With r2SCAN on HSE06 geometries, we obtain for a vacancy on the O sublattice adjacent to C replacing Si in quartz (SiO2) (P3221, No. 154) (charge -1, spin 1/2, about C1 symmetry, nucleus: O with 2 Si at 1.62 to 1.65 Å, 3.08 Å from the atom with the most spin) a ¹⁷O quadrupole coupling constant of -6.08 MHz and a net spin within the atom's Voronoi cell of 0.009 electrons.

With r2SCAN on HSE06 geometries, we obtain for La replacing Hf in monoclinic HfO2 (charge +2, spin 3/2, about C1 symmetry, nucleus: O with 3 Hf at 2.09 to 2.24 Å and 1 O at 2.31 Å, 5.25 Å from the atom with the most spin) (remark: a lower, rearranged state exists) a ¹⁷O quadrupole coupling constant of -6.20 MHz and a net spin within the atom's Voronoi cell of 0.395 electrons.